First-principles data

## unsupported (101) nanosheet comprising 8 cationic layers of orthorhombic Pbcn-HfO2, indexed with a = 4.9 Å, b = 5.7 Å, c = 5.2 Å, coverage of 2 H2O per 41 Å² on each surface
LDA on r²SCAN+rVV10 geometries results
remark: the same calculation in r2SCAN+rVV10 missed its lab check; the bare film is only metastable
E_ads per H2O on the clean slab (negative if exothermic): -1.978 eV

## a free-standing (011) film of 8 cation layers cut from polar orthorhombic (Pca21) ZrO2, polar axis c, 1×2 cell, with 1 × (OH⁻ added on the positive face and H⁺ added on the negative face) per 76 Å² cell
PBEsol on r²SCAN+rVV10 geometries results
remark: not checked against measurements; includes the effect of the field from its faces' net charge; the bare film is only metastable
reaction energy relative to the bare film per pair of charges added to the surfaces, with uptake of H2O (negative if favorable): -2.989 eV

## unsupported 8-cation-layer Hf0.5Zr0.5O2 (112) slab cleaved from the tetragonal P42/nmc phase, top and bottom each with 1 NH instead of O per 37 Å² cell, alternating atomic layers of Hf and Zr, (hkl) in the 3.6 × 3.6 × 5.2 Å setting
PBEsol on r²SCAN+rVV10 geometries results
remark: not checked against measurements; it may have no barrier to the lower form; rough, as the bare film leaves this phase; only metastable
formation energy per NH replacing one O of the pristine slab, using NH3 and producing H2O (negative if favorable): 1.148 eV